Calculated properties

We ran r2SCAN+rVV10 on amorphous Te-Sb (22 at.% Sb, balance Te) (remark: a learned potential made the glass; this method failed its lab check; its conductivities tend to be low) and found that its harmonic (Allen-Feldman) thermal conductivity at 100 K is 0.151 W/mK, its harmonic (Allen-Feldman) thermal conductivity at 150 K is 0.157 W/mK, its harmonic (Allen-Feldman) thermal conductivity at 200 K is 0.159 W/mK, its harmonic (Allen-Feldman) thermal conductivity at 250 K is 0.160 W/mK, its harmonic (Allen-Feldman) thermal conductivity at 400 K is 0.161 W/mK and its harmonic (Allen-Feldman) thermal conductivity at 500 K is 0.161 W/mK.
We ran r2SCAN+rVV10 on amorphous Se-Ga (9 at.% Ga, balance Se) (remark: a learned potential made the glass; this method failed its lab check; its conductivities tend to be low) and found that its harmonic (Allen-Feldman) thermal conductivity at 100 K is 0.128 W/mK, its harmonic (Allen-Feldman) thermal conductivity at 150 K is 0.134 W/mK, its harmonic (Allen-Feldman) thermal conductivity at 200 K is 0.137 W/mK, its harmonic (Allen-Feldman) thermal conductivity at 250 K is 0.138 W/mK, its harmonic (Allen-Feldman) thermal conductivity at 400 K is 0.140 W/mK and its harmonic (Allen-Feldman) thermal conductivity at 500 K is 0.140 W/mK.
We ran r2SCAN+rVV10 on amorphous (Zr0.86Hf0.14)O2 (remark: a learned potential made the glass; this method failed its lab check; its conductivities tend to be low) and found that its harmonic (Allen-Feldman) thermal conductivity at 600 K is 1.17 W/mK.
We ran r2SCAN+rVV10 on amorphous C:H (20 at.% H, mass density 2.796 g cm⁻³) (remark: a learned potential made the glass; the glass is under strong stress; this method failed its lab check; its conductivities tend to be low) and found that its harmonic (Allen-Feldman) thermal conductivity at 100 K is 0.437 W/mK, its harmonic (Allen-Feldman) thermal conductivity at 150 K is 0.837 W/mK, its harmonic (Allen-Feldman) thermal conductivity at 200 K is 1.25 W/mK, its harmonic (Allen-Feldman) thermal conductivity at 250 K is 1.63 W/mK, its harmonic (Allen-Feldman) thermal conductivity at 400 K is 2.47 W/mK and its harmonic (Allen-Feldman) thermal conductivity at 500 K is 2.82 W/mK.
We ran r2SCAN+rVV10 on amorphous tantalum silicon oxide (Si/(Ta+Si) = 0.38) (remark: a learned potential made the glass; this method failed its lab check; its conductivities tend to be low) and found that its harmonic (Allen-Feldman) thermal conductivity at 100 K is 0.343 W/mK, its harmonic (Allen-Feldman) thermal conductivity at 150 K is 0.456 W/mK, its harmonic (Allen-Feldman) thermal conductivity at 200 K is 0.534 W/mK, its harmonic (Allen-Feldman) thermal conductivity at 250 K is 0.593 W/mK, its harmonic (Allen-Feldman) thermal conductivity at 400 K is 0.702 W/mK and its harmonic (Allen-Feldman) thermal conductivity at 500 K is 0.742 W/mK.
We ran r2SCAN+rVV10 on amorphous In77Zn23 oxide (remark: a learned potential made the glass; this method failed its lab check; its conductivities tend to be low) and found that its harmonic (Allen-Feldman) thermal conductivity at 600 K is 0.891 W/mK.
When amorphous zirconium strontium oxide (Zr0.95Sr0.05O1.95) is calculated with r2SCAN+rVV10 (remark: a learned potential made the glass; this method failed its lab check; its conductivities tend to be low), the harmonic (Allen-Feldman) thermal conductivity at 100 K is 0.492 W/mK, the harmonic (Allen-Feldman) thermal conductivity at 150 K is 0.706 W/mK, the harmonic (Allen-Feldman) thermal conductivity at 200 K is 0.857 W/mK, the harmonic (Allen-Feldman) thermal conductivity at 250 K is 0.961 W/mK, the harmonic (Allen-Feldman) thermal conductivity at 400 K is 1.12 W/mK and the harmonic (Allen-Feldman) thermal conductivity at 500 K is 1.17 W/mK.
We ran r2SCAN+rVV10 on amorphous Te-Sb-Ge (27 at.% Sb and 7 at.% Ge, balance Te) (remark: a learned potential made the glass; this method failed its lab check; its conductivities tend to be low) and found that its harmonic (Allen-Feldman) thermal conductivity at 100 K is 0.145 W/mK, its harmonic (Allen-Feldman) thermal conductivity at 150 K is 0.150 W/mK, its harmonic (Allen-Feldman) thermal conductivity at 200 K is 0.152 W/mK, its harmonic (Allen-Feldman) thermal conductivity at 250 K is 0.154 W/mK, its harmonic (Allen-Feldman) thermal conductivity at 400 K is 0.155 W/mK and its harmonic (Allen-Feldman) thermal conductivity at 500 K is 0.155 W/mK.